Calculated properties

Q: What does LDA on r²SCAN+rVV10 geometries give for a vacuum-separated Hf0.5Zr0.5O2 (001) slab containing 6 cation layers and constructed from the monoclinic structure (space group P21/c) (Hf and Zr in alternate planes, with 2 NH3 taken up on each face per 27 Å² cell) (remark: not checked against measurements)?
A: The surface energy (mean of both faces, relative to the crystal and free NH3 at 0 K) is 0.04 J/m2, the E − E_ref (ref.: bulk monoclinic P21/c with isolated NH3 at 0 K) is 11.0 meV per cation, the relative energy of the parent bulk polymorph, referenced to bulk monoclinic P21/c is 0.3 meV per cation and the adsorption energy per NH3 relative to the bare film (negative if favorable) is -1.550 eV.

Task: estimate the LDA on r²SCAN+rVV10 geometries result for a freestanding HfO2 membrane with (101) faces and 5 cation layers, derived from the tetragonal P42/nmc polymorph (indexed on a 3.6 × 3.6 × 5.2 Å cell, at -3% biaxial strain, bare) (remark: not checked against measurements).
Answer: surface energy (mean of both faces, relative to the equally strained crystal) 1.20 J/m2, ΔE vs. unstrained bulk m-phase (P21/c) 457.0 meV per cation, energy of the equally strained parent crystal relative to the unstrained bulk monoclinic (P21/c) phase 143.0 meV per cation and magnitude of the vacuum-level step across the film 0.00 eV

Task: estimate the LDA on r²SCAN+rVV10 geometries result for a vacuum-separated ZrO2 (100) slab containing 8 cation layers and constructed from the monoclinic structure (space group P21/c) (bare) (remark: not checked against measurements).
Answer: surface energy (mean of both faces) 1.82 J/m2, total energy relative to the bulk m-phase (P21/c) 393.3 meV per cation and magnitude of the vacuum-level step across the film 0.00 eV

Task: estimate the HSE06 on r²SCAN+rVV10 geometries result for a free-standing (0001) film of 4 cation layers cut from layered hexagonal (P63/mmc) ZnO (indexed on a 3.4 × 3.4 × 4.4 Å cell, bare) (remark: not checked against measurements).
Answer: surface energy (mean of both faces) 0.38 J/m2, energy above the bulk wurtzite phase (P63mc) 250.9 meV per cation, energy of the crystal that it was cut from relative to the bulk wurtzite (P63mc) phase 132.1 meV per cation and magnitude of the vacuum-level step across the film 0.00 eV

Task: estimate the LDA on r²SCAN+rVV10 geometries result for a free-standing (0001) film of 4 cation layers cut from α (corundum, R-3c) Ga2O3 (indexed on a 5.0 × 5.0 × 13.4 Å cell, bare) (remark: not checked against measurements).
Answer: surface energy (mean of both faces) 1.30 J/m2, energy relative to the bulk β (C2/m) phase 430.0 meV per cation, energy of the crystal that it was cut from relative to the bulk β (C2/m) phase -6.1 meV per cation and magnitude of the vacuum-level step across the film 0.00 eV

Q: What does r²SCAN on r²SCAN+rVV10 geometries give for a freestanding rutile-type TiO2 (P42/mnm) nanosheet with (100) faces and a thickness of 6 cation layers (2×2 cell, with 1 × (O replaced by 2 F) on each face per 54 Å² cell) (remark: not checked against measurements)?
A: The surface energy (mean of both faces, relative to the crystal and free HF and H2O at 0 K) is 0.44 J/m2, the substitution energy per O replaced with 2 F, relative to the clean slab, with HF as reactant and H2O as by-product (negative if exothermic) is -1.616 eV and the magnitude of the vacuum-level step across the film is 0.03 eV.

Q: What does r²SCAN+rVV10 on rescaled PBEsol geometries give for the (5 4 -1)-oriented surface of NiAl (space group Pm-3m) (unreconstructed, vicinal to (110)) (remark: not checked against measurements)?
A: The surface energy is 2.21 J/m2.

Q: What does optB88-vdW//rev-vdW-DF2 give for the (201) surface of PdAl (space group P2_13) (outer planes as cut: Pd/Pd/Pd/Pd at depths of 0.0/0.2/0.6/0.8 Å) (remark: not checked against measurements)?
A: The surface energy (at mid-range chemical potentials) is 1.97 J/m2.

Task: estimate the PBEsol on r²SCAN+rVV10 geometries result for a substrate-free film of 26 cation planes cut parallel to (210) from a halite-type MgO crystal (Fm-3m) (bare) (remark: not checked against measurements).
Answer: surface energy (mean of both faces) 1.75 J/m2, energy relative to the bulk rock salt (Fm-3m) phase 164.3 meV per cation and magnitude of the vacuum-level step across the film 0.00 eV

Task: estimate the r²SCAN+rVV10 result for an isolated slab of 8 cation layers cleaved from bulk α-Al2O3 (corundum, R-3c) along the (01-12) plane (indexed on a 4.8 × 4.8 × 13.0 Å cell, in-plane lattice relaxed, with areas as cut, bare) (remark: not checked against measurements).
Answer: surface energy (mean of both faces) 2.18 J/m2, energy relative to the bulk α (corundum, R-3c) phase 414.1 meV per cation and magnitude of the vacuum-level step across the film 0.00 eV

Q: What does optB88-vdW//rev-vdW-DF2 give for the (103) surface of ZrAl3 (space group I4/mmm) (outer planes as cut: Zr/Al/Al/Al at depths of 0.0/0.4/0.8/1.2 Å, axes: 4.0 × 4.0 × 17.3 Å) (remark: not checked against measurements)?
A: The surface energy (at mid-range chemical potentials) is 1.86 J/m2.

Q: What does optB88-vdW//rev-vdW-DF2 give for the (100) surface of HfSi (space group Pnma) (outer planes as cut: Si/Hf/Hf/Si at depths of 0.0/0.9/1.9/2.8 Å, axes: 6.9 × 3.8 × 5.2 Å) (remark: not checked against measurements)?
A: The surface energy is 2.50 J/m2.

Task: estimate the PBEsol result for the (113) surface of NiSi2 (fluorite structure, unreconstructed, terrace ending in a whole Si-Ni-Si layer, vicinal to (111), second lowest-energy edge termination in PBEsol at midway chemical potentials, whose least coordinated atom is Si with 5 neighbours, with 1 more Si atom per period than the crystal and its terraces would have) (remark: not checked against measurements).
Answer: surface energy (chemical potentials midway between the pure elements' limits) 1.74 J/m2

Q: What does PBEsol on r²SCAN+rVV10 geometries give for a substrate-free film of 7 cation layers cut parallel to (001) from crystalline SnO2 of the α-PbO2 structure type (Pbcn) (indexed on a 4.7 × 5.7 × 5.2 Å cell, bare) (remark: not checked against measurements)?
A: The surface energy (mean of both faces) is 1.56 J/m2, the ΔE vs. bulk rutile (P42/mnm) is 418.1 meV per cation, the excess energy of the underlying bulk polymorph over bulk rutile (P42/mnm) is 42.4 meV per cation and the magnitude of the vacuum-level step across the film is 0.00 eV.

Q: What does LDA on rescaled PBEsol geometries give for the (354) surface of Ir (space group Fm-3m) (unreconstructed, vicinal to (111)) (remark: not checked against measurements)?
A: The surface energy is 3.20 J/m2.

Q: What does PBEsol give for the (2 -1 1)-oriented surface of RuAl (space group Pm-3m) (unreconstructed, vicinal to Al-ended (100), second lowest-energy edge termination in PBEsol at midway chemical potentials, whose least coordinated atom is Al with 4 neighbours, with 1 more Al atom per period than the crystal and its terraces would have) (remark: not checked against measurements)?
A: The surface energy (chemical potentials midway between the pure elements' limits) is 2.53 J/m2.